When PtRbCsH2 (space group R3m, #160) is calculated with MACE-MPA-0+D3(BJ) (machine-learned potential), the bulk elastic modulus is 15 GPa.